Calculated properties

* underdense amorphous InGaZnO4 of density 5.53 g/cm³, In atom (neighbours O at 2.10, 2.12, 2.13 and 2.15 Å; nearest metal Ga at 3.08 Å; 2.22 Å from the defect) at an O vacancy holding one H (charge 0; as H on metal; the missing O was bonded to 2 In and 1 Ga; nearest metals In at 1.9 Å, Ga at 2.0 Å, In at 2.2 Å, Zn at 3.9 Å and Zn at 3.9 Å): LAK on r2SCAN geometries (remark: not checked against measurements; a learned potential made the glass; the isotropic part lacks core polarization; this form is never the stable one in HSE06) isotropic hyperfine constant A_iso of ¹¹⁵In 1714 MHz, smallest-magnitude principal value of the ¹¹⁵In hyperfine tensor 1647 MHz, intermediate-magnitude principal value of the ¹¹⁵In hyperfine tensor 1652 MHz, ¹¹⁵In A-tensor principal value (largest by absolute value) 1842 MHz